With PET-MAD-S 1.6+D3(BJ) (machine-learned potential), we obtain for BiSbSeTe$_2$ in No. 160 a bulk modulus of 32 GPa.